First-principles data

O₆SSb₂ [C2], orbitals: O S Sb
functional: r²SCAN+D4
proportion of antimony p states at the bottom of the conduction band of a free-standing single layer: 71 %